Calculated properties

formula  symmetry  case  theory  remark  result
MgMnAu2  -  (110) film, about 9 Å thick  DFT-r2SCAN  -  density of states N(E) averaged over approximately E_F ± 0.2 eV 0.414 states/eV per atom; spin polarization ratio near the Fermi energy -20.47 %; highest spin moment of any atom 4.435 Bohr magnetons
Al2NiRh  -  thin (110)-oriented layer, thickness ≈ 12 Å, Co substituted for the outermost Al  DFT-r2SCAN  -  density of states N(E) averaged over approximately E_F ± 0.2 eV 0.565 states/eV per atom; spin polarization ratio near the Fermi energy -25.14 %; highest spin moment of any atom 2.160 Bohr magnetons
GaInSc4N2  P-6m2  (11-20)-oriented surface, 8.0 Å thick  DFT-PBEsol  -  density of states N(E) averaged over approximately E_F ± 0.2 eV 0.668 states/eV per atom
SnIrCa  P4/nmm  (100)-oriented surface, 8.8 Å thick  DFT-PBEsol  -  density of states N(E) averaged over approximately E_F ± 0.2 eV 0.482 states/eV per atom
SnRhLa  P-62m  -  DFT-HSE06  -  density of states N(E) averaged over approximately E_F ± 0.2 eV 0.631 states/eV per atom
AuPtNb  Cmcm  -  MS1  -  density of states N(E) averaged over approximately E_F ± 0.2 eV 0.544 states/eV per atom
Ga4InAs2Sb3  R3m  -  r2SCAN+SOC  -  density of states N(E) averaged over approximately E_F ± 0.2 eV 0.016 states/eV per atom
CaMnRuGe2  I-4m2  (100) surface, 4.0 Å film  DFT-r2SCAN  -  density of states N(E) averaged over approximately E_F ± 0.2 eV 0.451 states/eV per atom; spin polarization ratio near the Fermi energy 26.27 %; highest spin moment of any atom 3.835 Bohr magnetons
WSi2C3  I-4m2  (100)-oriented surface, 9.3 Å thick  rMS-RPBEl  -  density of states N(E) averaged over approximately E_F ± 0.2 eV 0.279 states/eV per atom
Rh3Sn4  C2/m  (100) surface, 18.8 Å film  r2SCAN+rVV10  -  density of states N(E) averaged over approximately E_F ± 0.2 eV 0.443 states/eV per atom
ReWS4  Pmmn  atomically thin sheet, 3 monolayers  rVV10  -  density of states N(E) averaged over approximately E_F ± 0.2 eV 0.494 states/eV per atom
Au2Zr  -  thin (110)-oriented layer, thickness ≈ 10 Å, Ag substituted for the outermost Au  WC  -  density of states N(E) averaged over approximately E_F ± 0.2 eV 0.755 states/eV per atom
Al3PdY3Si2  -  thin (10-10)-oriented layer, ≈12-Å-thick layer, indices in the ordered crystal's lattice basis  DFT-PBEsol  -  density of states N(E) averaged over approximately E_F ± 0.2 eV 0.310 states/eV per atom
Po  Pm-3m  (111) surface, 11.4 Å film  DFT-r2SCAN  doubtful  density of states N(E) averaged over approximately E_F ± 0.2 eV 0.794 states/eV per atom
Ir8Fe3  C2/m  (100)-oriented surface, 8.1 Å thick  DFT-PBEsol  -  density of states N(E) averaged over approximately E_F ± 0.2 eV 1.310 states/eV per atom; spin polarization ratio near the Fermi energy -1.48 %; highest spin moment of any atom 2.765 Bohr magnetons
Bi2Rh2Y  Pmmn  (010)-oriented surface, 9.5 Å thick  rev-vdW-DF2  -  density of states N(E) averaged over approximately E_F ± 0.2 eV 0.587 states/eV per atom
WCr2MnO8  Cmmm  (100)-oriented surface, 9.5 Å thick  DFT-PBEsol  not the ground state  density of states N(E) averaged over approximately E_F ± 0.2 eV 0.496 states/eV per atom; spin polarization ratio near the Fermi energy 67.22 %; highest spin moment of any atom 3.541 Bohr magnetons
Rh5V4  -  thin (100)-oriented layer, ~8 Å thick ({110} of the parent cubic lattice)  rev-vdW-DF2  -  density of states N(E) averaged over approximately E_F ± 0.2 eV 1.281 states/eV per atom
WVAsP  Pmn21  -  r2SCAN+SOC  -  density of states N(E) averaged over approximately E_F ± 0.2 eV 0.572 states/eV per atom
Al2AgMgSr  Imm2  (010)-oriented surface, 4.5 Å thick  DFT-r2SCAN  -  density of states N(E) averaged over approximately E_F ± 0.2 eV 0.578 states/eV per atom
SrLa2  P-3m1  -  r2SCAN+D4  -  density of states N(E) averaged over approximately E_F ± 0.2 eV 1.366 states/eV per atom; average Fermi velocity 2.390 10⁵ m/s
AlNiPdRh  F-43m  -  HSE12s  doubtful: the run may have ended in a false, metastable or unconverged electronic or spin state  density of states N(E) averaged over approximately E_F ± 0.2 eV 0.622 states/eV per atom; spin polarization ratio near the Fermi energy -80.32 %; highest spin moment of any atom 1.330 Bohr magnetons
AgCu8  R-3  -  r2SCAN+SOC  -  density of states N(E) averaged over approximately E_F ± 0.2 eV 0.288 states/eV per atom
InPd2Zr  -  thin (110)-oriented layer, approximately 7 Å thick  DFT-PBEsol  -  density of states N(E) averaged over approximately E_F ± 0.2 eV 0.757 states/eV per atom
ScCo4Sb2  P42/mnm  (100) surface, 3.6 Å film  DFT (LDA)  -  density of states N(E) averaged over approximately E_F ± 0.2 eV 1.885 states/eV per atom; spin polarization ratio near the Fermi energy -68.81 %; highest spin moment of any atom 1.792 Bohr magnetons
ZrCuP2  P4/nmm  (100)-oriented surface, 3.6 Å thick  DFT-PBEsol  doubtful  density of states N(E) averaged over approximately E_F ± 0.2 eV 0.559 states/eV per atom
Cu2Ac2O5  C2/m  -  SG4  -  density of states N(E) averaged over approximately E_F ± 0.2 eV 0.242 states/eV per atom
CrGe  P6/mmm  (10-10) surface, 14.3 Å film  HISS  -  density of states N(E) averaged over approximately E_F ± 0.2 eV 0.317 states/eV per atom
Pd5Co  Cmmm  (100)-oriented surface, 7.6 Å thick  DFT-r2SCAN  -  density of states N(E) averaged over approximately E_F ± 0.2 eV 1.033 states/eV per atom; highest spin moment of any atom 2.394 Bohr magnetons
WRhPt  I4mm  (110) surface, 11.7 Å film  mTASK  -  density of states N(E) averaged over approximately E_F ± 0.2 eV 0.774 states/eV per atom
Al2Cu4Y  I4/mmm  -  HISS  -  density of states N(E) averaged over approximately E_F ± 0.2 eV 0.297 states/eV per atom
AgPd2Y4  R-3m  -  BEEF-vdW  -  density of states N(E) averaged over approximately E_F ± 0.2 eV 0.817 states/eV per atom